Computed values

At the HISS level, VPd7 (space group Fm-3m, cubic) shows a magnetization M of 0.17 μB/atom.
At the AM05+SOC level, IrNi5 (space group P-62m) (+1.5% biaxial strain in the (0001) plane) shows a magnetization M of 0.63 μB/atom.
According to r2SCAN meta-GGA, Sr2LaFe3O9 (space group P-3m1, trigonal) ((0001) plane strained biaxially by +1%, remaining dimensions unchanged) has a magnetization M of 0.82 μB/atom.
According to MS0, TiMnPdCd (space group Pmmm) (remark: doubtful) has a magnetization M of 0.39 μB/atom.
At the DFT-LDA level, Cr2Pd3Pt3 (space group Fmmm, orthorhombic) (ferromagnetic order) shows a magnetization M of 0.65 μB/atom.
At the DFT-LDA level, Co5Al (space group P-62m) (-2% biaxial strain in the (0001) plane) shows a magnetization M of 0.98 μB/atom.
At the HSE06 hybrid DFT level, CrMnSe4 (space group C2/m, monoclinic) shows a magnetization M of 0.88 μB/atom.
At the HSE06 hybrid DFT level, Fe6Co (space group R-3m, rhombohedral) (at 3 GPa) shows a magnetization M of 2.61 μB/atom.
At the optB88-vdW level, Co3Ni2AgIn2 (space group R3m, rhombohedral) (lattice parameters set to Pd3Ni2AgIn2 values) shows a magnetization M of 0.64 μB/atom.
At the r2SCAN meta-GGA level, LaRuVSi2 (space group I-4m2, tetragonal) shows a magnetization M of 0.17 μB/atom.
According to r2SCAN meta-GGA, Hf6TiMnPd4 (space group I4mm) (+4.5% shear strain between [110] and [001]) (remark: not the ground state; doubtful) has a magnetization M of 0.18 μB/atom.
At the DFT-LDA level, Mn3Si (space group Fm-3m) (remark: doubtful) shows a magnetization M of 0.26 μB/atom.